NiSi in Pnma, free-standing 1.84 nm thick (010) film, 11 atomic layers by RPBE on rescaled r2SCAN geometries -> density of states at the Fermi level 0.390 states/(eV atom)